formula  symmetry  functional  result
B2 LuAu  Pm-3m, #221  r2SCAN  unscreened plasma energy of the conduction electrons 6.23 eV; ħω of the lowest plasmon 11.63 eV; quasi-static Q_LSPR (−ε_1/ε_2) at 633 nm 1.3; solar absorptance at zero transmittance 33 %; visible light transmittance of a 10 nm film 59 %; average imaginary part of the interband relative permittivity (800–2500 nm) 28
cubic VCrIrSi  F-43m, #216  r2SCAN  unscreened plasma energy of the conduction electrons 2.23 eV; ħω of the lowest plasmon 21.42 eV; solar absorptance at zero transmittance 41 %; visible light transmittance of a 10 nm film 10 %; average imaginary part of the interband relative permittivity (800–2500 nm) 17
hexagonal ZrAgZn  P-6m2, #187  r2SCAN  unscreened plasma energy of the conduction electrons 4.56 eV; minimum unscreened plasma energy over polarizations 2.74 eV; ħω of the lowest plasmon 13.26 eV; quasi-static Q_LSPR (−ε_1/ε_2) at 633 nm 0.49; solar absorptance at zero transmittance 37 %; visible light transmittance of a 10 nm film 19 %
MgZrCu2  Fm-3m  r2SCAN  unscreened plasma energy of the conduction electrons 4.34 eV; ħω of the lowest plasmon 13.63 eV; quasi-static Q_LSPR (−ε_1/ε_2) at 633 nm 0.05; solar absorptance at zero transmittance 44 %; visible light transmittance of a 10 nm film 34 %; average imaginary part of the interband relative permittivity (800–2500 nm) 32
tetragonal Zr5Zn4In  P4/mmm, #123  r2SCAN  unscreened plasma energy of the conduction electrons 2.63 eV; minimum unscreened plasma energy over polarizations 1.48 eV; ħω of the lowest plasmon 14.90 eV; solar absorptance at zero transmittance 44 %; visible light transmittance of a 10 nm film 19 %; hyperbolic window width 0.00 eV
tetragonal Mg3Rh5B2  P4/mbm, #127  r2SCAN  unscreened plasma energy of the conduction electrons 4.87 eV; minimum unscreened plasma energy over polarizations 3.54 eV; ħω of the lowest plasmon 17.12 eV; quasi-static Q_LSPR (−ε_1/ε_2) at 633 nm 0.13; solar absorptance at zero transmittance 39 %; visible light transmittance of a 10 nm film 30 %
rhombohedral La8SbP3Te4  R-3m, #166  r²SCAN+rVV10  unscreened plasma energy of the conduction electrons 2.95 eV; minimum unscreened plasma energy over polarizations 2.43 eV; ħω of the lowest plasmon 1.39 eV; width of the transparent region above the plasmon frequency 0.00 eV; solar absorptance at zero transmittance 65 %; visible light transmittance of a 10 nm film 59 %
orthorhombic TaNb12Bi3  Pmmm, #47  r2SCAN  unscreened plasma energy of the conduction electrons 2.00 eV; minimum unscreened plasma energy over polarizations 1.83 eV; ħω of the lowest plasmon 20.08 eV; solar absorptance at zero transmittance 38 %; visible light transmittance of a 10 nm film 16 %; hyperbolic window width 0.00 eV